DFT results

We ran r²SCAN-D4//ωB97X-D3(BJ) on the gas-phase ion-pair dissociation e⁻ + RuO$_{2}$Cl$_{2}$ → RuOCl$_{2}$⁺ + O⁻ + e⁻ (remark: not checked against measurements) and found that its E$_{th}$ (thermochemical, 0 K) is 12.21 eV.
When an ordered monolayer of the carboxylic acid C19H38O2 (R-COOH → RCOO* + H*, R = octadecyl, H* on a surface anion) on TiO$_{2}$(101) (anatase, clean surface) (coverage 5.17 molecules nm⁻², 2 per surface cell) is calculated with optB88-vdW on rev-vdW-DF2 geometries (remark: this kind of calculation missed its lab check; such changes were mostly too negative), the work function change upon coating (vacuum level shift, no band bending) is -0.97 eV.
When Sb on As's site in zinc-blende InAs (F-43m) (neutral, 1e20 defects/cm³) is calculated with r²SCAN + T-matrix and Boltzmann transport (remark: this method missed its lab check; the host's gap nearly or wholly closes in this functional), the 300 K lattice thermal conductivity with phonon MFPs boundary-limited to 20 nm is 3.10 W/(m·K), the 300 K lattice thermal conductivity with phonon MFPs boundary-limited to 100 nm is 6.61 W/(m·K) and the 300 K lattice thermal conductivity with phonon MFPs boundary-limited to 1000 nm is 13.1 W/(m·K).
We ran PBE0-D3(BJ)//ωB97X-D3(BJ) on gaseous AlCl3(NHMe2) (name: trichloro(dimethylamine)aluminium) (remark: not checked against measurements; the ion is at best metastable; a dipole-bound anion wouldn't show in this basis) and found that its adiabatic electron affinity (AEA) is -0.21 eV.
When gaseous V(O)Me2⁻ (triplet, anion of: dimethyloxovanadium) is calculated with ωB97M-V//ωB97X-D3(BJ) (remark: the singlet is spin-contaminated, so the true gap is probably about twice this), the S–T gap E$_{singlet}$ − E$_{triplet}$ (without ZPVE) is 0.33 eV.
We ran r²SCAN on an O atom (bonded to 4 Zn; 2.61 Å from the defect) at an O vacancy holding one H (charge +1; as H on metal; the missing O was bonded to 1 In, 1 Ga and 2 Zn; nearest metals Ga at 2.0 Å, Zn at 2.2 Å, Zn at 2.4 Å, In at 3.0 Å and Ga at 3.1 Å) in amorphous InGaZnO$_{4}$ (remark: such values missed their lab check; a learned potential made the glass; the sign means little, as η is near 1) and found that its ¹⁷O NMR quadrupolar coupling parameter C_Q is 1.60 MHz and its quadrupolar asymmetry parameter η$_{Q}$ is 0.90.
We ran r²SCAN+rVV10//rev-vdW-DF2 on the step in which adsorbed CH$_{3}$C(O)CCHC(CCH)CH(CH)CH$_{2}$ and adsorbed O react to give adsorbed CH$_{3}$C(O)CCHC(CCH)CH(C)CH$_{2}$ and adsorbed OH on Ru(10-15) (remark: the same calculation in rev-vdW-DF2 missed its lab check) and found that its reaction barrier referenced to the separately adsorbed reactants is 1.58 eV.
When a C atom (bonded to 3 H and Si; C-Si 1.88 Å; one of 2 alike) of intact adsorbed trimethyl(pyrrolidino)silane on am-Al$_{2}$O$_{3}$ with a surface OH concentration of 7.2 per nm² (θ = 0.90 nm⁻²) is calculated with r²SCAN ΔSCF on r²SCAN+rVV10 geometries (remark: not checked against measurements; one small patch, and a learned potential made the glass; the surface is metastable, as it has a lower form; a bond of the surface opens), the core-level C 1s binding-energy shift (relative to C bonded to 3 H and Si in gaseous SiMe3(NC4H8)) is 0.52 eV, the initial-state part of the C 1s shift (relative to C bonded to 3 H and Si in gaseous SiMe3(NC4H8)) is 1.26 eV and the final-state (screening) part of the C 1s shift (relative to C bonded to 3 H and Si in gaseous SiMe3(NC4H8)) is -0.74 eV.